## W2Ru2Cu3Ni in Fmmm
r2SCAN+rVV10 results
DOS within ~0.4 eV of EF: 0.692 states/eV per atom

## ScBiFe2O6 in R3
r2SCAN+rVV10 results
DOS within ~0.4 eV of EF: 0.034 states/eV per atom
spin polarization near EF: -45.22 %
highest spin magnetic moment among all atomic sites: 3.881 μB